Calculated properties

[PBE] RuPdSi4 (R-3m): density of states within about 0.4 eV of the Fermi level = 0.355 states/eV per atom
[PBEsol] GeP3 (R-3m), neutral Ge-on-P antisite, 32-atom cell: density of states within about 0.4 eV of the Fermi level = 0.224 states/eV per atom
[PBEsol] L10-ordered PtFe, neutral vacancy on the platinum sublattice, cell size N_atoms = 32 (remark: not the ground state): density of states within about 0.4 eV of the Fermi level = 1.093 states/eV per atom, net spin moment of the cell = 0.000 μB, largest spin moment on one atom = 2.853 μB
[PBE] IrPtO4 (P-421m), N substituting for O (next to 1 Ir and 2 Pt), 1 in 16: density of states within about 0.4 eV of the Fermi level = 0.516 states/eV per atom
[LDA] NbVCO (R3m): density of states within about 0.4 eV of the Fermi level = 0.480 states/eV per atom
[PBEsol] HfPtSeSTe2, 2D sheet (remark: doubtful): density of states within about 0.4 eV of the Fermi level = 0.252 states/eV per atom
[PBEsol] TiNbSi4 (F222): density of states within about 0.4 eV of the Fermi level = 0.288 states/eV per atom
[r2SCAN] Hf4Ni7Ge6 (Im-3m), Pd substituting for Ni (6-fold site), 7.14% Pd: density of states within about 0.4 eV of the Fermi level = 0.707 states/eV per atom
[PBEsol] MnAl (Pm-3m), substitutional copper impurity at the aluminum site, 1 out of 16: density of states within about 0.4 eV of the Fermi level = 0.889 states/eV per atom, spin polarisation near the Fermi level = -68.20 %, net spin moment of the cell = 31.26 μB, largest spin moment on one atom = 2.074 μB
[r2SCAN] Ag5CuSn6 (R-3): density of states within about 0.4 eV of the Fermi level = 0.360 states/eV per atom
[PBE+rVV10L] WCo3 (Pm-3m): density of states within about 0.4 eV of the Fermi level = 0.774 states/eV per atom, spin polarisation near the Fermi level = -11.77 %, largest spin moment on one atom = 0.331 μB
[LDA] Si9C (R3m): density of states within about 0.4 eV of the Fermi level = 0.083 states/eV per atom
[PBE] CrTiHfN3 (Imm2), neutral Cr vacancy, 30-atom cell: density of states within about 0.4 eV of the Fermi level = 0.318 states/eV per atom, spin polarisation near the Fermi level = -10.75 %, net spin moment of the cell = 8.377 μB, largest spin moment on one atom = 2.052 μB
[PW91] Co3Ni2Cu (P-3m1), substitutional iron impurity at the cobalt site (next to 9 Co and 3 Ni), 16.7% Fe substitution: density of states within about 0.4 eV of the Fermi level = 1.109 states/eV per atom, spin polarisation near the Fermi level = -56.03 %, net spin moment of the cell = 12.73 μB, largest spin moment on one atom = 2.463 μB
[LDA] ZrN (P6_3/mmc), neutral interstitial hydrogen, biaxially strained by +0.8% in the (0001) plane, cell of 36 atoms: density of states within about 0.4 eV of the Fermi level = 0.244 states/eV per atom
[r2SCAN] BaCaTiNbO6 (P4mm): density of states within about 0.4 eV of the Fermi level = 0.214 states/eV per atom
[PBEsol] SnSi2Ge3 (P3m1), substitutional indium impurity at the tin site, 1 out of 4: density of states within about 0.4 eV of the Fermi level = 0.104 states/eV per atom
[PBEsol] Ag5Pb2O6 (P-31m), substitutional indium impurity at the silver site (3-fold site), 1 out of 10 (remark: doubtful: the average over energy may be far from the value at the Fermi level itself, and can even change the other way): density of states within about 0.4 eV of the Fermi level = 0.157 states/eV per atom
[AM05] ZrTiN2 (P4/mmm): density of states within about 0.4 eV of the Fermi level = 0.428 states/eV per atom
[PBEsol] α-As, neutral interstitial helium, cell size N_atoms = 32: density of states within about 0.4 eV of the Fermi level = 0.144 states/eV per atom
[r2SCAN] Zr2TiN3 (P2/m): density of states within about 0.4 eV of the Fermi level = 0.383 states/eV per atom
[PBE] MoB4 (Immm), neutral vacancy on the molybdenum sublattice, cell size N_atoms = 25 (remark: doubtful: the average over energy may be far from the value at the Fermi level itself, and can even change the other way): density of states within about 0.4 eV of the Fermi level = 0.202 states/eV per atom
[r2SCAN] 1T-TaSe2, substitutional indium impurity at the tantalum site, -3% biaxial strain in the (0001) plane, 1/9 doping: density of states within about 0.4 eV of the Fermi level = 0.478 states/eV per atom
[PBE] ordered In0.5Ga0.5Te (P2/m): density of states within about 0.4 eV of the Fermi level = 0.427 states/eV per atom